First-principles data

With r2SCAN ΔSCF on r2SCAN+rVV10 geometries, we obtain for a surface Hf atom (bonded to 5 O and N, and to Cl of the adsorbate; 1.2 Å below the adsorbate-free surface's top heavy atom) beside reacted HCl (split into Cl (on Hf) and H (on O)) on aminated monoclinic HfO2(001), with 3.8 bridging NH2 and 3.8 bridging OH per nm² (coverage 0.95 per nm²) (remark: its lab check passed, but had no case like this; the surface is metastable, as it has a lower form; its calibration, in a metal, may not carry over; other products may be lower; less sure for a transition metal in a compound) a Hf 4f7/2 core ionization energy (relative to the vacuum level of the surface with no adsorbate, calibrated using one experimental peak) of 20.99 eV.